First-principles data

TASK predicts that Na2AuH5 [I4mm] has a hole effective mass (harmonic mean over directions) of 0.771 m₀. SOGGA gives Sr2TiPbO6 [C2/m] (remark: doubtful) a hole effective mass (harmonic mean over directions) of 1.987 m₀. DFT (PBEsol) gives tetragonal YSbO4 [I41/a] (remark: doubtful) a hole effective mass (harmonic mean over directions) of 3.608 m₀. DFT (r2SCAN) predicts that SnSi4C5 [Imm2] has a hole effective mass (harmonic mean over directions) of 0.575 m₀. DFT (PBEsol) predicts that tetragonal LiHg2TlS4 [I-42m] has a hole effective mass (harmonic mean over directions) of 0.208 m₀, a Voigt–Reuss–Hill shear modulus of 14.32 GPa, a Young's modulus E in the Hill approximation of 38.86 GPa, a C11 of 53.79 GPa, a C12 of 40.17 GPa and a C13 of 40.25 GPa. DFT (r2SCAN) predicts that KLaPbF6 [P3] has a hole effective mass (harmonic mean over directions) of 2.648 m₀. DFT (PBEsol) predicts that monoclinic Mg5AsP7 [Cm] has a hole effective mass (harmonic mean over directions) of 0.427 m₀, a Voigt–Reuss–Hill shear modulus of 44.22 GPa, a Young's modulus E in the Hill approximation of 108.6 GPa, a VRH Poisson's ratio of 0.227 and a longitudinal sound velocity vl (polycrystalline) of 6.600 km/s. DFT (PBEsol) predicts that tetragonal gold monofluoride (AuF) [I41/amd] has a hole effective mass (harmonic mean over directions) of 0.509 m₀, a Voigt–Reuss–Hill shear modulus of 8.22 GPa, a Young's modulus E in the Hill approximation of 22.33 GPa, a C11 of 30.19 GPa and a C12 of 21.58 GPa. DFT (LDA) gives rhombohedral ZnCdC2N4 [R-3m] (m/n superlattice, m = 1, n = 1) (remark: doubtful) a hole effective mass (harmonic mean over directions) of 0.709 m₀. rev-vdW-DF2 predicts that trigonal AgIrS2 [P-3m1] has a hole effective mass (harmonic mean over directions) of 0.381 m₀, a Voigt–Reuss–Hill shear modulus of 13.79 GPa, a Young's modulus E in the Hill approximation of 39.65 GPa, a C11 of 172.8 GPa and a C12 of 82.25 GPa. OFR2 gives rhombohedral NaScTe2 [R-3m] a hole effective mass (harmonic mean over directions) of 0.300 m₀. DFT (LDA) gives rhombohedral Ca2AuN [R3m] a hole effective mass (harmonic mean over directions) of 2.567 m₀. DFT (PBEsol) gives tetragonal MgAl2SnAs4 [I-42m] a hole effective mass (harmonic mean over directions) of 0.190 m₀, a Voigt–Reuss–Hill shear modulus of 28.76 GPa, a Young's modulus E in the Hill approximation of 74.56 GPa, a C11 of 85.81 GPa, a C12 of 48.64 GPa and a C13 of 48.24 GPa. r2SCAN+rVV10 predicts that cubic Cs2SrMgBr6 [Fm-3m] (remark: doubtful) has a hole effective mass (harmonic mean over directions) of 1.330 m₀. DFT (PBEsol) predicts that cubic Fr2CsCuF6 [Fm-3m] has a hole effective mass (harmonic mean over directions) of 1.718 m₀, a Voigt–Reuss–Hill shear modulus of 10.90 GPa, a Young's modulus E in the Hill approximation of 29.61 GPa, a C11 of 69.84 GPa, a C12 of 17.33 GPa and a C44 of 5.48 GPa. DFT (r2SCAN) predicts that rhombohedral CdZn4S3Se2 [R3m] has a hole effective mass (harmonic mean over directions) of 0.412 m₀. DFT (r2SCAN) gives triclinic ZnCd2Al2Se6 [P1] a hole effective mass (harmonic mean over directions) of 1.113 m₀, a max. Γ phonon freq. (computed cell) of 357.9 cm^-1 and a mixing energy relative to Zn3Al2Se6 and Cd3Al2Se6 in the R3 structure of 1.765 meV per atom. DFT (PBEsol) predicts that triclinic CdGaAlSSe3 [P1] (remark: doubtful: two programs disagree under PBEsol) has a hole effective mass (harmonic mean over directions) of 0.690 m₀. DFT (PBEsol) predicts that rhombohedral Ag2SrGeCl6 [R3] (remark: doubtful) has a hole effective mass (harmonic mean over directions) of 1.516 m₀. DFT (r2SCAN) gives trigonal GaAlAsSb [P3m1] a hole effective mass (harmonic mean over directions) of 0.167 m₀. rVV10 gives tetragonal Ba4BiTeSBr [I-4m2] a hole effective mass (harmonic mean over directions) of 0.330 m₀. PBEsol+D3(BJ) gives orthorhombic RbNa2P [Pmmn] (remark: doubtful) a hole effective mass (harmonic mean over directions) of 1.304 m₀. MS0 predicts that monoclinic Al2Ga2GeSb2Te [C2] has a hole effective mass (harmonic mean over directions) of 0.160 m₀ and a mixing energy relative to Ga4GeSb2Te and Al4GeSb2Te in the I-42m structure of 0.974 meV per atom. DFT (PBEsol) gives CaTlInBr3Cl [Cm] (remark: doubtful) a hole effective mass (harmonic mean over directions) of 1.433 m₀. DFT (r2SCAN) predicts that orthorhombic SrCaMgAsP [Cmc21] has a hole effective mass (harmonic mean over directions) of 0.400 m₀, a max. Γ phonon freq. (computed cell) of 310.9 cm^-1 and a mixing energy relative to SrCaMgP2 and SrCaMgAs2 in the Cmc21 structure of 1.813 meV per atom. DFT (PBEsol) gives tetragonal Zr3PbO8 [I-42m] (remark: doubtful: two programs disagree under PBEsol) a hole effective mass (harmonic mean over directions) of 1.874 m₀. DFT (r2SCAN) gives tetragonal LaLuCu2O2S2 [P4mm] a hole effective mass (harmonic mean over directions) of 0.879 m₀. rVV10 predicts that rhombohedral CaTlSeBr [R3m] has a hole effective mass (harmonic mean over directions) of 0.497 m₀. mBJ gives Ga2AlBN4 [P-42m] a hole effective mass (harmonic mean over directions) of 0.714 m₀. optB88-vdW gives tetragonal LiNaAg2I4 [I-42m] a hole effective mass (harmonic mean over directions) of 0.718 m₀. AM05 gives trigonal TiSi5C6 [P3m1] a hole effective mass (harmonic mean over directions) of 0.784 m₀. DFT (r2SCAN) predicts that Ba2SrCl6 [P-62m] has a hole effective mass (harmonic mean over directions) of 1.283 m₀.